Computed values

At the r2SCAN meta-GGA level, a Ga atom (bonded to 4 O; 2.42 Å from the defect) at interstitial H (charge +1; as a hydroxyl; nearest metals Ga at 2.4 Å, Zn at 2.5 Å, Zn at 2.7 Å, Zn at 2.7 Å and Zn at 3.2 Å) in low-density amorphous InGaZnO4 (4.75 g/cm³) (remark: not checked against measurements; a learned potential made the glass; without the cell's charged background, about 0.2 eV higher per unit of positive charge; with the core hole its sign may differ) shows an initial-state Ga 1s binding energy relative to the average for gallium in the defect-free film of 0.25 eV and a Ga 1s binding energy shift without final-state effects, relative to the same atom in the absence of the defect of 0.46 eV.